formula & symmetry & method & result \\
\hline
rhombohedral calcium hafnium tantalum nitride (Ca$_3$HfTa$_3$N$_8$) & R$\bar{3}$m, #166 & r²SCAN & interband ε2 (0.5 eV) 10; interband ε2 (0.75 eV) 1.9; interband ε2 (1 eV) 0.54; interband ε2 (1.25 eV) 1.7; interband ε2 (1.5 eV) 0.53; interband ε2 (2 eV) 0.28 \\
cubic bismuth sulfide (Bi$_5$S$_8$) & F$\bar{4}$3m, #216 & r2SCAN+rVV10 & formation energy -0.30 eV/atom \\
tetragonal RbGaN$_4$H$_8$ & P4/n, #85 & r2SCAN+rVV10 & mean Bader charge (Rb) 0.86 e; mean Bader charge (Ga) 1.72 e; mean Bader charge (N) -1.38 e; mean Bader charge (H) 0.37 e \\
tetragonal FePdPtAg intermetallic & P4mm, #99 & r²SCAN & interband ε2 (3 eV) 14; interband ε2 (5 eV) 4.9 \\
tetragonal lanthanum bismuth sulfide (LaBiS) & P4/nmm, #129 & r2SCAN+rVV10 & volume 27.7 Å³/atom \\
triclinic PbThP$_2$O$_8$ & P$\bar{1}$, #2 & r2SCAN with spin–orbit coupling & valence spin splitting 0.00 meV; valence spin splitting coefficient α 0.00 eV Å; conduction spin splitting 0.00 meV; conduction spin splitting coefficient α 0.00 eV Å \\
tetragonal strontium nickel sulfide (SrNi$_2$S$_3$) & P4$_1$2$_1$2, #92 & r²SCAN & hole mass (in the ab plane) 1.8 m_e; hole mass (along c) 1.9 m_e \\
tetragonal Ba$_2$RhPd$_3$In$_4$ intermetallic & P$\bar{4}$m2, #115 & r²SCAN & permittivity at 633 nm (ε1) -8.3; permittivity at 633 nm (ε2) 11 \\
monoclinic Ca$_4$SiI$_4$ & C2/m, #12 & r2SCAN+rVV10 & formation energy -1.44 eV/atom \\
rhombohedral Bi$_4$La$_8$AsTe$_3$ & R$\bar{3}$m, #166 & r2SCAN+rVV10 & elastic constant (C11) 99.3 GPa; elastic constant (C12) 30.2 GPa; elastic constant (C13) 45.3 GPa; elastic constant (C33) 82.4 GPa; elastic constant (C44) 49.8 GPa; elastic constant (C14) -21.4 GPa \\
tetragonal Ni$_5$Zn$_2$Sn intermetallic & I4/mmm, #139 & r²SCAN & mean Bader basin volume (Ni) 11.9 Å³; mean Bader basin volume (Zn) 11.1 Å³; mean Bader basin volume (Sn) 15.0 Å³ \\
rhombohedral Mg$_6$PtIn intermetallic & R$\bar{3}$m, #166 & r²SCAN & states at Fermi level with spin-orbit coupling 0.28 per eV per atom \\